Simulation summary

cation-deficient wurtzite Zn0.67Mg0.33O with 4.17% of cation sites vacant to compensate Zr on 4.17% of cation sites, no applied stress, one SQS realization with cell contents Zn28Mg16Zr2O48 by PBEsol (remark: not checked against measurements) => lattice constant a 3.294 Å, lattice constant c 5.031 Å